{"formula": "HCOOH* decomposition into HCO* and OH* on the Rh(211) surface carrying 1.7 acac groups per nm²", "case": "1.78 nm² cell, acac: acetylacetonate", "xc": "harmonic transition-state theory on optB88-vdW//rev-vdW-DF2", "remark": "the same calculation in rev-vdW-DF2 missed its lab check on clean surfaces' barriers", "200 °C forward rate constant, log10(k/s⁻¹)": 7.2, "300 °C forward rate constant, log10(k/s⁻¹)": 8.0, "400 °C forward rate constant, log10(k/s⁻¹)": 8.6, "log10 of the reverse rate constant in s⁻¹ at 300 °C, per site at unit coverages": 3.0}
{"formula": "elementary step BF₃* + * → BF₂* + F* on Ir(100)", "xc": "harmonic transition-state theory on optB88-vdW//rev-vdW-DF2", "remark": "the same calculation in rev-vdW-DF2 missed its lab check on barriers", "200 °C forward rate constant, log10(k/s⁻¹)": 4.4, "300 °C forward rate constant, log10(k/s⁻¹)": 5.6, "400 °C forward rate constant, log10(k/s⁻¹)": 6.5, "log10 of the reverse rate constant in s⁻¹ at 300 °C, per site at unit coverages": 10.6, "reactive sticking coefficient at 300 °C (log10)": -6.8}
{"formula": "SiH₄* → SiH₃* + H* on Mo(321) precovered with 10.8 F/nm²", "case": "1.11 nm² cell", "xc": "harmonic transition-state theory on r2SCAN+rVV10//rev-vdW-DF2", "remark": "the same calculation in rev-vdW-DF2 missed its lab check on clean surfaces' barriers; the layer rearranges into a higher form than its reference, and a lower one may exist; an adsorbed state may be short-lived; it may split as it lands; the saddle has no imaginary mode on a rigid slab", "200 °C forward rate constant, log10(k/s⁻¹)": 10.7, "300 °C forward rate constant, log10(k/s⁻¹)": 11.1, "400 °C forward rate constant, log10(k/s⁻¹)": 11.3}
{"formula": "the reaction CH3OH* → CH3O* + H* on Ru(0001) precovered with 5.9 C2H5 per nm²", "case": "1.02 nm² cell", "xc": "harmonic transition-state theory on rev-vdW-DF2", "remark": "this method missed its lab check on clean surfaces' barriers", "200 °C forward rate constant, log10(k/s⁻¹)": 4.5, "300 °C forward rate constant, log10(k/s⁻¹)": 5.7, "400 °C forward rate constant, log10(k/s⁻¹)": 6.6, "log10 of the reverse rate constant in s⁻¹ at 300 °C, per site at unit coverages": 4.4, "decadic logarithm of the reactive sticking coefficient at 300 °C in the absence of blocking by the layer": -7.2}